Within r²SCAN, an H atom (neighbours Zn at 1.68 Å (which has 3 O), Zn at 1.83 Å (4 O); nearest O at 2.45 and 2.61 Å) at interstitial H (charge 0; as H on metal; nearest metals Zn at 1.7 Å, Zn at 1.8 Å, Zn at 3.0 Å, Zn at 3.1 Å and Zn at 3.3 Å) in amorphous Ga-Zn oxide (Ga:Zn = 1:5) (remark: a learned potential made the glass; this form is never the stable one in HSE06) is found to have an isotropic ¹H HFCC of 484 MHz, a principal hyperfine parameter A_ii of ¹H (smallest in magnitude) of 483 MHz, a principal ¹H hyperfine coupling constant of intermediate magnitude of 484 MHz and a largest-magnitude principal value of the ¹H hyperfine tensor of 486 MHz. Within HSE06-D3(BJ)//r2SCAN+rVV10, the ligand transfer F* + Al(C2H5)3 → C2H5* + AlF(C2H5)2, which hands C2H5 to a top Ga atom (originally bonded to 3 F and 2 O) on fluorinated β-Ga2O3(010), with 11.6 F per nm² (1.37 nm² cell) (remark: not checked against measurements; a ligand has nearly transferred in the adsorbed state; the surface is metastable, as it has a lower form) is found to have an adsorption energy of the unreacted molecule (negative = exothermic) of -2.78 eV.